| crystal | symmetry | case | functional | remark | result |
|---|---|---|---|---|---|
| triclinic Ti$_2$CN | P-1, no. 2 | neutral carbon-site vacancy (site 1 of 2), 24-site supercell, all Δμ = 0 relative to the elemental phases | HSE06 | doubtful: it includes the strain energy of another functional's geometry | formation energy 1.2 eV |
| tetragonal FePt$_5$Zn$_4$(110) surface | P4/mmm, no. 123 | t$_{film}$ = 4.0 Å | HISS | - | mean density of states in a window of roughly ±0.2 eV centred on E$_F$ 0.273 states/eV per atom; spin polarisation in the vicinity of the Fermi level -14.96 %; maximum spin magnetic moment on a single atom 3.571 Bohr magnetons |
| monoclinic Fe$_8$Al$_2$Si(100) surface | C2/m, no. 12 | t$_{film}$ = 5.0 Å | r2SCAN | - | mean density of states in a window of roughly ±0.2 eV centred on E$_F$ 0.701 states/eV per atom; spin polarisation in the vicinity of the Fermi level -48.91 %; maximum spin magnetic moment on a single atom 2.879 Bohr magnetons |
| stannite-type Cu$_2$ZnSnS$_4$ | - | manganese replacing copper, sublattice concentration 1/8 | LDA | doubtful: the moment doesn't fit the electron count, so bands are partly filled on this k-mesh | net spin magnetization integrated over the cell 4.47 Bohr magnetons; maximum spin magnetic moment on a single atom 4.248 Bohr magnetons |
| Na2Li2PbSb2 | - | (10-11) film, about 8 Å thick (on the ordered crystal's own axes), with Ag for the outermost Li | HSE06 | - | E$_{vac}$ − E$_{CBM}$ 3.4 eV |
| MgAg2Ga5 | Pbam | - | HISS | - | mean density of states in a window of roughly ±0.4 eV centred on E$_F$ 0.276 states/eV per atom |
| VRh4Pt4 | I4/mmm | (110) surface, 5.8 Å film | r2SCAN | - | mean density of states in a window of roughly ±0.2 eV centred on E$_F$ 1.174 states/eV per atom |
| Rb2CuTaS4 | Fddd | - | BEEF-vdW | - | calculated largest energy gap near the Fermi level 2.419 eV; calculated energy gap between occupied and unoccupied states 2.419 eV |